{"compound": "InAu4", "space_group": "#74", "method": "LDA", "DOS within ~0.2 eV of EF [states/eV per atom]": 0.312}
{"compound": "Au4Ca3Sr", "space_group": "#156", "method": "r2SCAN+rVV10", "DOS within ~0.2 eV of EF [states/eV per atom]": 0.440}
{"compound": "Mn6BGe2", "space_group": "P-62m", "system": "+1.5% uniaxial strain along [11-20], other dimensions held", "method": "GGA-PBEsol", "net spin moment [μB per atom]": 0.78}
{"compound": "Zn2HgCd2Te5", "space_group": "#160", "method": "HSE12", "calculated minimum direct energy gap [eV]": 1.406}
{"compound": "MnPdHf", "space_group": "#107", "method": "GGA-PBEsol", "net spin moment [μB per atom]": 0.00}
{"compound": "V4GaS8", "space_group": "F-43m", "system": "+1.5% biaxial strain in the (001) plane, other dimensions held", "method": "PET-OMAD-S (machine-learned potential)", "strain energy Es [meV atom⁻¹]": 4.055, "mean in-plane normal stress in the tension-positive convention [GPa]": 2.542}
{"compound": "sulfuryl dichloride", "space_group": "#43", "system": "at 2 GPa", "method": "HLE17", "remark": "doubtful", "electron effective mass m* [m0]": 1.92}
{"compound": "La2Zn3Ag5", "space_group": "C2", "method": "GGA-PBEsol", "DOS within ~0.2 eV of EF [states/eV per atom]": 0.604}
{"compound": "AgCaAsS4", "space_group": "#82", "method": "MVS", "electron effective mass m* [m0]": 1.83}
{"compound": "C10H8P3O6V", "space_group": "C2", "method": "HSE06+D3(BJ)", "calculated energy band gap [eV]": 1.16}
{"compound": "Co4Sc5Si", "space_group": "#123", "method": "PBEsol+DMFT", "calculated energy band gap [eV]": 0.00}
{"compound": "MgAl2P2", "space_group": "P63/mmc", "method": "r²SCAN", "ρ [g cm⁻³]": 2.399, "mean nearest-neighbour distance [Å]": 2.465, "cell parameter a [Å]": 3.722, "unit-cell parameter c [Å]": 16.18, "average of the 4 shortest interatomic distances from the Al site [Å]": 2.447}